Calculated properties

Task: estimate the HSE06 hybrid DFT result for BaSbO3 (C2/m) (+2.25% uniaxial strain along [001]).
Answer: mean atomic volume 15 Å³/atom

Q: What does PET-MAD-S 1.6+D3(BJ) (machine-learned potential) give for Mg4ZnSSe4 (P1)?
A: The mean atomic volume is 24 Å³/atom.

Task: estimate the DFT (PBEsol) result for CsF5KMoO (Imm2) (under biaxial strain of +2% in the (010) plane).
Answer: mean atomic volume 20 Å³/atom

Q: What does r2SCAN meta-GGA give for Nb3Ni4Ru5 (Pmmm)?
A: The mean atomic volume is 13 Å³/atom.

Q: What does r2SCAN meta-GGA give for Mo3Ta3W2 (Pmmm) (under biaxial strain of -1% in the (001) plane)?
A: The mean atomic volume is 16 Å³/atom.

Q: What does DFT (PBEsol) give for Ga2O6Sr3 (I4/mmm)?
A: The mean atomic volume is 14 Å³/atom.

Q: What does MACE-MPA-0 (machine-learned potential) give for Ru4SiV2Zn (P4/nmm) (under biaxial strain of +1.5% in the (100) plane)?
A: The mean atomic volume is 14 Å³/atom.

Task: estimate the DFT (PBEsol) result for ordered Sc0.2In0.4Al0.4N (R3m) (ordering with R3m symmetry, 30% of pairs unlike).
Answer: mean atomic volume 13 Å³/atom

Task: estimate the DFT (PBEsol) result for Co2La2Pb (R-3m).
Answer: mean atomic volume 29 Å³/atom

Q: What does DFT (PBEsol) give for Hf6InBi (Pm-3)?
A: The mean atomic volume is 21 Å³/atom.

Q: What does DFT (PBEsol) give for Ti2TaAlIr4Ru8 (Fmm2)?
A: The mean atomic volume is 14 Å³/atom.

Q: What does DFT (PBEsol) give for CrFeIr2 (Pmmm) (under biaxial strain of +3% in the (001) plane) (remark: doubtful)?
A: The mean atomic volume is 13 Å³/atom.